compound; symmetry; case; functional; remark; electron work function [eV]
Y₂Zr₂N₃(001) surface; C2/m; 16.6 Å film; r2SCAN+D3(BJ)-ATM+SOC; -; 3.6
La₂Cu₂Ga(100) surface; Immm; 6.4 Å film; GGA-PBEsol; -; 3.2
BaCaZn; -; film, in (100) orientation,, about 14 Å thick (on the ordered crystal's own axes); DFT-LDA; -; 1.5
AgCu₂(112̄0) surface; P3₁12; 8.4 Å film; AM05; -; 4.2
RhAu₄; -; film, in (101) orientation,, about 10 Å thick ({531} on the underlying cubic axes), with Ag for the outermost Au; HSE; -; 4.7
PdAuSn(110) surface; I4mm; 15.0 Å film; DFT-LDA; -; 5.0
Ti3Pd4In2; P-3m1; (10-10) surface, 15.4 Å film; r²SCAN; -; 4.2
RhCoCuAl₃(010) surface; Amm2; 4.1 Å film; HSE; -; 4.7
BaCaFeN₂(010) surface; C2/m; 9.9 Å film; GGA-PBEsol; not the ground state; 2.7
Hf₄MnRh₃(110) surface; P4/mmm; 4.5 Å film; r²SCAN; doubtful; 4.0
RuRhCoAl(112̄0) surface; P3m1; 5.4 Å film; r2SCAN+rVV10; -; 4.4
YNiSiN; -; film, in (100) orientation,, about 7 Å thick (on the ordered crystal's own axes), with Cu for the outermost Ni; r²SCAN; -; 3.8